Task: estimate the r²SCAN result for Mg2Zn2SnGeO8 [C2/m].
Answer: average electron effective mass 0.28 mₑ

Q: What does LDA give for MgPb₂I₆ [C2/m, no. 12]?
A: The average electron effective mass is 0.37 mₑ.

Q: What does LDA give for AlRhF₆ [R3̄, no. 148]?
A: The average electron effective mass is 6.07 mₑ.

Task: estimate the mTASK result for Sr₃AlPO₃ [P6₃/mmc, no. 194].
Answer: average electron effective mass 0.34 mₑ

Task: estimate the LDA result for Al4Se3SCl4 [P3m1].
Answer: average electron effective mass 0.28 mₑ

Q: What does r²SCAN give for LiVOsPb [F4̄3m, no. 216] (remark: doubtful)?
A: The average electron effective mass is 0.82 mₑ.

Task: estimate the LDA result for K₄Ca₂Cd₂Bi₃Sb [Fmm2, no. 42].
Answer: average electron effective mass 0.07 mₑ

Q: What does optB88-vdW give for YAgSe2 [P-421m]?
A: The average electron effective mass is 0.31 mₑ.

Task: estimate the r²SCAN+rVV10 result for CaPb₃Te₂Br₄ [Pm, no. 6].
Answer: average electron effective mass 0.40 mₑ

Q: What does optB88-vdW give for Sr₄Se₂BrCl₃ [Cm, no. 8]?
A: The average electron effective mass is 0.29 mₑ.

Q: What does r²SCAN give for SnGe₅N₈ [Pm, no. 6]?
A: The average electron effective mass is 0.23 mₑ.

Task: estimate the r²SCAN result for Hg2Pb2TeSe3 [Fmm2].
Answer: average electron effective mass 0.22 mₑ

Q: What does PBEsol give for Na₂ThBr₂I₄ [C2/m, no. 12] (remark: doubtful)?
A: The average electron effective mass is 1.82 mₑ.

Q: What does PBEsol give for KCs₄CuO₂Se [P4/mmm, no. 123]?
A: The average electron effective mass is 0.46 mₑ.

Task: estimate the r²SCAN result for RbMg4P2As [P4/mmm].
Answer: average electron effective mass 0.38 mₑ

Q: What does WC give for AlBNAs [R3m] (remark: doubtful: the gap is so narrow that the bands may be inverted)?
A: The average electron effective mass is 0.34 mₑ.

Task: estimate the PBEsol result for FrOsF₆ [R3̄m, no. 166] (remark: doubtful: two programs disagree under PBEsol).
Answer: average electron effective mass 5.31 mₑ

Q: What does PBEsol give for Mg₄AsPN₆ [Cm, no. 8]?
A: The average electron effective mass is 0.33 mₑ.

Q: What does r²SCAN give for Li₂BeSiTe₄ [I4̄, no. 82]?
A: The average electron effective mass is 0.62 mₑ.

Task: estimate the PBEsol result for Ba₃Sr₃O₂Se₄ [C2, no. 5].
Answer: average electron effective mass 0.58 mₑ

Q: What does r²SCAN give for AcAg2BS4 [I222]?
A: The average electron effective mass is 0.56 mₑ.

Task: estimate the r²SCAN result for AlGa₄NPAs₃ [Cm, no. 8].
Answer: average electron effective mass 0.09 mₑ

Task: estimate the LDA result for Cd₃ZnTe₄ [P3m1, no. 156].
Answer: average electron effective mass 0.06 mₑ

Q: What does r²SCAN give for CdIn₂SeTe₃ [P1, no. 1]?
A: The average electron effective mass is 0.14 mₑ.

Task: estimate the rev-vdW-DF2 result for BaMgNF [P4/nmm, no. 129].
Answer: average electron effective mass 0.30 mₑ

Q: What does MS-PBEl give for BeCd₃SeTe₃ [Pmm2, no. 25]?
A: The average electron effective mass is 0.11 mₑ.

Task: estimate the PBEsol result for Hf4Ir4BiSb3 [P-43m].
Answer: average electron effective mass 0.13 mₑ

Q: What does LDA+SOC give for rock-salt NaBr [Fm-3m] (+2% uniaxial strain along [110], other dimensions held)?
A: The average electron effective mass is 0.30 mₑ.

Q: What does LDA give for Zn2SnSiP4 [I-4]?
A: The average electron effective mass is 0.42 mₑ.

Q: What does HSE06 give for Cs₃KLi₂P₂ [Pm, no. 6]?
A: The average electron effective mass is 0.24 mₑ.

Q: What does SOGGA11 give for SrSiF [R3̄m, no. 166] (remark: doubtful: it relaxed to a cell whose proportions differ from the given one's by over 8%)?
A: The average electron effective mass is 0.29 mₑ.

Task: estimate the PBEsol result for RbCs4AuP2 [R-3m].
Answer: average electron effective mass 0.49 mₑ